[MS2] ScTa2Ga4 [I4/mmm]: electronic density of states near the Fermi level (within about 0.2 eV) = 0.370 states/eV per atom
[DFT-LDA] ZnGeSe2 [R3m, No. 160]: hole effective mass (harmonic mean over directions) = 0.609 mₑ
[GGA-PBEsol] LuTaN2O [Fmm2, No. 42]: ΔEf = -1.90 eV/atom
[GGA-PBEsol] Mg3ZnSi2O8 [Cm], +2% uniaxial strain along [001]: calculated minimum direct energy gap = 3.614 eV
[PET-OMat-S (machine-learned potential)] Sr2MnCdO2Se2 [Cm, No. 8]: θD^el = 252.2 K
[GGA-PBEsol] sodium lithium bismuth iodide NaLi2BiI6 [R3, No. 146], +3% (0001) biaxial strain, out-of-plane dimension fixed: E_strained − E_unstrained = 7.114 meV/atom, mean in-plane stress σ∥ (positive = tensile) = 1.022 GPa
[HSE06 hybrid DFT] magnesium aluminum selenide MgAl2Se4 [Cccm, No. 66]: ΔEf = -0.99 eV/atom
[HSE06 hybrid DFT] NiAl2 intermetallic [I4/mcm, No. 140]: electronic density of states near the Fermi level (within about 0.2 eV) = 0.278 states/eV per atom